First-principles data

* cadmium sulphite-II in P2<sub>1</sub>/c: r²SCAN electron effective mass 1.00 mₑ
* Ca2PbSnCl8 in P2/m: r2SCAN+rVV10 electron effective mass 0.75 mₑ
* C<sub>27</sub>H<sub>41</sub>NO<sub>8</sub>S in P1: r2SCAN+rVV10 electron effective mass 11.00 mₑ
* LiGdNiSn in F-43m: r²SCAN electron effective mass 0.79 mₑ